First-principles data

- monoclinic hafnium(IV) oxide, S atom occupying an O lattice site (S$_{\mathrm{O}}$), O site with Hf coordination number 3 and average bond distance 2.08 Å, supercell moment 1 μB for charge +1, 0 μB for charge 0: HSE06 + one-dimensional multiphonon theory (remark: it has rearranged away from the named sites; one charge is never the lowest (negative U); other routes probably dominate; such values missed their lab check badly, and real capture can be far faster) direct multiphonon electron capture cross-section at 300 K, charge state +1 1.4e-24 cm², direct multiphonon electron capture cross-section at 450 K, charge state +1 1.3e-22 cm², direct multiphonon electron capture coefficient at 300 K for the defect in charge state +1 1.3e-17 cm³/s